Formula, Space group, Case, Method, Result
TaSi, "Pnma, orthorhombic", -1% uniaxial strain along [001], DFT (PBEsol), lowest zone-center optical phonon frequency (negative if imaginary) 103.0 cm^-1
zircon-type LuVO4, I41/amd, at 6 GPa, DFT (PBEsol), lowest zone-center optical phonon frequency (negative if imaginary) 47.31 cm^-1; one-third of the trace of the high-frequency dielectric tensor 4.595; static refractive index n(0) averaged over directions 2.144; Δn (ne − no) 0.189